With r²SCAN+rVV10, we obtain for the band of the O-H stretch of hydrogen-bonded OH bonded to Ge (the higher in wavenumber of 2 such; one mode per cell) at the reacting site before the step Ge-O-H* + Hf(NMe2)4 → Ge-O-Hf(NMe2)3* + HNMe2 (earlier: GeCl4 binds at O-H and loses Cl as HCl, then H2O replaces the grafted group's Cl with OH, releasing HCl (three times)) on α-cristobalite SiO2(101) with a single-silanol density of 4.9 nm⁻² (simulation cell of 1.6 nm²) a mean length of the stretching bonds of 0.978 Å, a Cartesian force constant between the bond's two atoms (along the bond) of 42.7 eV/Å² and a hydrogen-bond length from H to O of 1.90 Å.